PBEsol on HSE06 geometries predicts that the C–S complex (C_Ge–S_Ge) in diamond-cubic germanium [#227] (at the measured lattice, charge +1, spin 1/2, about C3v symmetry, nucleus: Ge with 4 Ge at 2.44 to 2.46 Å, 3.52 Å from the atom with the most spin, mean of 3 alike) (remark: the isotropic part lacks core polarization) has an a_iso(⁷³Ge) of -9.35 MHz and an anisotropic ⁷³Ge hyperfine coupling constant b (A∥ = a + 2b) of -1.87 MHz.